Simulation summary

Formula  Symmetry  Case  Theory  Magnetic-ion contribution to the states at the poorer edge of that gap [%]
β-BiFeO3  -  -  PBEsol+DMFT at 600 K  17
Ca2Fe3O7  P-1  double counting: following, kelvin: 600  PBEsol+DMFT at 600 K  27